Calculated properties

NaCa2Fe2N3 (space group Cc, monoclinic); PET-OMat-S (machine-learned potential) (remark: without LO-TO splitting); highest zone-center phonon frequency 665 cm⁻¹
K2GaH5 (space group P4/mmm, tetragonal); DFT (PBEsol) (remark: doubtful: two programs disagree under PBEsol; without LO-TO splitting); highest zone-center phonon frequency 1461 cm⁻¹
CsScH2P2O8 (space group P21/c), +1.5% uniaxial strain along [100]; r2SCAN+D3(BJ) (remark: without LO-TO splitting); highest zone-center phonon frequency 3607 cm⁻¹
Fe6NO (space group R-3); SevenNet-l3i5 (machine-learned potential) (remark: without LO-TO splitting); highest zone-center phonon frequency 891 cm⁻¹
CuGaClBr3 (space group P1, triclinic); DFT (PBEsol) (remark: without LO-TO splitting); highest zone-center phonon frequency 328 cm⁻¹
BaCa3S4 (space group P4/mmm, tetragonal); DFT (PBEsol) (remark: without LO-TO splitting); highest zone-center phonon frequency 289 cm⁻¹
Mg2Hg3S2Te3 (space group R3m); MACE-MPA-0 (machine-learned potential) (remark: without LO-TO splitting); highest zone-center phonon frequency 264 cm⁻¹
C2H8IN (space group C2/m); r2SCAN+D3(BJ) (remark: without LO-TO splitting); highest zone-center phonon frequency 3153 cm⁻¹
Ba7Y3O2 (space group Cmmm, orthorhombic); DFT (PBEsol) (remark: without LO-TO splitting); highest zone-center phonon frequency 213 cm⁻¹
Sc2SnSb (space group Cmcm); DFT (PBEsol) (remark: without LO-TO splitting); highest zone-center phonon frequency 242 cm⁻¹
NaHg2GaS4 (space group I-42m, tetragonal); DFT (PBEsol) (remark: without LO-TO splitting); highest zone-center phonon frequency 356 cm⁻¹
Ba2Cu3 (space group R-3m, rhombohedral); MACE-MPA-0 (machine-learned potential) (remark: without LO-TO splitting); highest zone-center phonon frequency 125 cm⁻¹